Simulation summary

Task: estimate the r2SCAN+D4 result for D03-ordered AlFe3.
Answer: net magnetic moment μ 1.84 μB/atom
In experiments on AlFe3 (Fm-3m), the saturation moment per atom is 1.3 μB.

Task: estimate the HSE result for c-Zr3N4.
Answer: lattice constant a 6.738 Å
Experiment gives it a = 6.74 Å (cubic (c-Zr3N4)).